First-principles data

r2SCAN+rVV10 gives Be4OF6 (P63mc) a formation energy of -3.37 eV/atom.